| crystal | system | theory | remark | q(E_F = E_VBM), Si [e] | stable defect charge at the n-type limit of the Si gap (E_F = E_CBM) [e] |
|---|---|---|---|---|---|
| B on Si's site near the interface of SiO2 on Si(001) (model 2) | 0.6 Å into the amorphous SiO2 from interface 1 | HISS | one site in one model; shallow levels aren't counted | 1 | -1 |
| H interstitial near the Si(001) interface with Si4O5N2 | 0.0 Å into the amorphous Si4O5N2 from interface 1, bonded to 1 Si at charge +1, bonded to 1 Si at charge -1 | HISS | one site in one model; shallow levels aren't counted; includes a wider rearrangement of the stack; its rebonding leaves an atom further out short of a bond | 1 | -1 |